Computed values

With optB88-vdW//rev-vdW-DF2, we obtain for the reaction Ru(CH2CHCHCH2)(PhEt)(g) + 32 O3(g) → Ru(s) + 12 CO2(g) + 32 O2(g) + 8 H2O(g) (PhEt: ethylbenzene) (remark: this method missed its lab check, putting depositions too far uphill) an electronic reaction energy ΔEr of -110.53 eV, a reaction Gibbs energy at 200 °C with all gaseous species at partial pressures of 1 bar of -123.13 eV, a reaction Gibbs energy at 300 °C with all gaseous species at partial pressures of 1 bar of -125.88 eV and a reaction Gibbs energy at 400 °C with all gaseous species at partial pressures of 1 bar of -128.55 eV.